monoclinic VMoAlGe3 (Cm)
functional: MACE-MPA-0 (machine-learned potential)
lowest optical phonon at the zone centre (negative if imaginary): 82.86 cm⁻¹

PbFe4As10O22 (P-1), -0.5% biaxial strain in the (001) plane
functional: r2SCAN+rVV10
remark: not the ground state
lowest optical phonon at the zone centre (negative if imaginary): 37.30 cm⁻¹